DFT results

wurtzite InP (P63mc) by r2SCAN+rVV10 => D_calc 4.75 g/cc, energy above the lowest-energy combination of other phases -247 meV per atom, cohesive energy 3.44 eV atom⁻¹; vs experiment: InP (cubic -43m, F-43m): density 4787 kg/m³; InP (sphalerite, F-43m): cohesive energy 157.4 kcal/mol (heat of atomization from formation and evaporation heats)
CuO2Rh (#194) by r2SCAN+U => D_calc 7.02 g/cc, energy above the lowest-energy combination of other phases -50 meV per atom
Ag2MgSe4Sn (#82) by r2SCAN meta-GGA => D_calc 5.11 g/cc, energy above the lowest-energy combination of other phases -6 meV per atom, cohesive energy 3.20 eV atom⁻¹
BClF6 (#38) by r2SCAN+rVV10 => D_calc 2.49 g/cc, energy above the lowest-energy combination of other phases 40 meV per atom, cohesive energy 3.49 eV atom⁻¹
ordered K0.5Li0.5O (#129) by r2SCAN meta-GGA => D_calc 2.52 g/cc, cohesive energy 3.32 eV atom⁻¹
Ge9Mn11N20 (#82) by r2SCAN meta-GGA => D_calc 5.47 g/cc, energy above the lowest-energy combination of other phases 25 meV per atom, cohesive energy 4.56 eV atom⁻¹
C15 Ni2Y by r2SCAN meta-GGA => D_calc 7.59 g/cc, energy above the lowest-energy combination of other phases 5 meV per atom, cohesive energy 4.84 eV atom⁻¹, density of states at the Fermi energy 0.39 per eV per atom
PbSeO3 (P41) by r2SCAN meta-GGA => D_calc 6.86 g/cc, energy above the lowest-energy combination of other phases 17 meV per atom, cohesive energy 3.87 eV atom⁻¹; vs experiment: PbSeO3 (molybdomenite, monoclinic, P21/m): density 7.07 g/cm³ (directly measured density)
GeTe (P213) by r2SCAN+rVV10 => D_calc 6.09 g/cc, energy above the lowest-energy combination of other phases 44 meV per atom, cohesive energy 3.29 eV atom⁻¹; vs experiment: GeTe (R3m): density 6.17 g/cm³ (single crystal, 298 K), cohesive energy 589 kJ/mol (heats of formation)
MnFeNi2B4 (Pmm2) by r2SCAN meta-GGA => D_calc 6.99 g/cc, cohesive energy 5.53 eV atom⁻¹, density of states at the Fermi energy 0.341 per eV per atom
Ga3GePd2 (#115) by r2SCAN meta-GGA => D_calc 7.79 g/cc, energy above the lowest-energy combination of other phases 72 meV per atom, cohesive energy 3.81 eV atom⁻¹, density of states at the Fermi energy 0.33 per eV per atom
Li2CuVSe2S2 (Pmm2) by r2SCAN meta-GGA => D_calc 3.07 g/cc, energy above the lowest-energy combination of other phases 31 meV per atom, cohesive energy 3.83 eV atom⁻¹
As2CaGe (#122) by r2SCAN+rVV10 => D_calc 4.34 g/cc, energy above the lowest-energy combination of other phases 119 meV per atom, cohesive energy 3.70 eV atom⁻¹
Ni3O5Zn (#57) by r2SCAN+U => D_calc 6.42 g/cc, energy above the lowest-energy combination of other phases 92 meV per atom, density of states at the Fermi energy 0.23 per eV per atom
BeO8Re2 (#12) by vdW-DF3-opt2 => D_calc 5.55 g/cc
YScTe2S2 (P1) by r2SCAN meta-GGA => D_calc 4.76 g/cc, energy above the lowest-energy combination of other phases 108 meV per atom, cohesive energy 4.72 eV atom⁻¹
N2SrTi (#129) by r2SCAN meta-GGA => D_calc 4.68 g/cc, cohesive energy 5.62 eV atom⁻¹
Os2Pa (#20) by r2SCAN meta-GGA => D_calc 18.95 g/cc, energy above the lowest-energy combination of other phases 13 meV per atom, cohesive energy 7.85 eV atom⁻¹, density of states at the Fermi energy 1.16 per eV per atom
Ti8O5N3F8 (Pmmm) by r2SCAN meta-GGA => D_calc 4.25 g/cc, energy above the lowest-energy combination of other phases 39 meV per atom, cohesive energy 6.13 eV atom⁻¹, density of states at the Fermi energy 0.25 per eV per atom
BiNiO3 (Pnma) by r2SCAN meta-GGA => D_calc 8.57 g/cc, energy above the lowest-energy combination of other phases 29 meV per atom, cohesive energy 4.24 eV atom⁻¹
O3PdSr2 (#71) by r2SCAN meta-GGA => D_calc 6.05 g/cc, energy above the lowest-energy combination of other phases -39 meV per atom, cohesive energy 4.97 eV atom⁻¹; vs experiment: density 6.06 g/cm³ (X-ray density, X-ray powder diffraction)
Ge2Pt (#64) by optB86b-vdW => D_calc 10.74 g/cc, energy above the lowest-energy combination of other phases 24 meV per atom, density of states at the Fermi energy 0.22 per eV per atom
Mo2Se3S (P-6m2) by r2SCAN+rVV10 => D_calc 6.39 g/cc, energy above the lowest-energy combination of other phases 9 meV per atom, cohesive energy 4.67 eV atom⁻¹
B2PS (#164) by r2SCAN meta-GGA => D_calc 2.67 g/cc, energy above the lowest-energy combination of other phases 75 meV per atom, cohesive energy 5.09 eV atom⁻¹
Rb2PrSbSe4 (P21/m) by r2SCAN+rVV10 => D_calc 4.88 g/cc, energy above the lowest-energy combination of other phases 27 meV per atom
AlCu2GaSe4 (#7) by r2SCAN meta-GGA => D_calc 5.15 g/cc, energy above the lowest-energy combination of other phases 9 meV per atom, cohesive energy 3.70 eV atom⁻¹
Al4GeSnTe2 (#121) by r2SCAN+rVV10 => D_calc 4.08 g/cc, cohesive energy 3.62 eV atom⁻¹
Al4NiRu3 (#123) by DFT-LDA => D_calc 7.78 g/cc, energy above the lowest-energy combination of other phases 43 meV per atom, density of states at the Fermi energy 0.64 per eV per atom
TiVMn3Fe4Si3 (P3m1) by r2SCAN meta-GGA => D_calc 7.19 g/cc, energy above the lowest-energy combination of other phases 27 meV per atom, cohesive energy 4.69 eV atom⁻¹, density of states at the Fermi energy 0.20 per eV per atom
Al3ClCu12MgS15 (#160) by r2SCAN meta-GGA => D_calc 3.94 g/cc, energy above the lowest-energy combination of other phases 39 meV per atom, cohesive energy 3.92 eV atom⁻¹, density of states at the Fermi energy 0.76 per eV per atom
Nowotny–Juza LiPZn by r2SCAN meta-GGA => D_calc 3.69 g/cc, energy above the lowest-energy combination of other phases -132 meV per atom, cohesive energy 2.80 eV atom⁻¹
Au2MoO4 (#21) by r2SCAN+rVV10 => D_calc 8.46 g/cc, energy above the lowest-energy combination of other phases 161 meV per atom, cohesive energy 4.65 eV atom⁻¹